Computed values

Calculations on a Nb atom occupying a Hf lattice site neighboring a H interstitial defect in monoclinic HfO2 (charge -1, spin 1/2, about C1 symmetry, nucleus: O with 2 Hf at 2.02 to 2.11 Å and 1 Nb at 2.08 Å, 2.08 Å from the atom with the most spin) with r2SCAN on HSE06 geometries yield a quadrupolar coupling constant χ of oxygen-17 of -1.12 MHz and a site spin magnetisation (Voronoi-cell integration) of 0.039 electrons.
With r2SCAN on HSE06 geometries, we obtain for Bi on Al's site in α-Al2O3 [R-3c] (charge +1, spin 1/2, about C3 symmetry, nucleus: O with 4 Al at 1.83 to 2.00 Å, 4.2 Å from the atom with the most spin, mean of 3 alike) (remark: the sign means little, as η is near 1) a quadrupolar coupling constant χ of oxygen-17 of -2.01 MHz.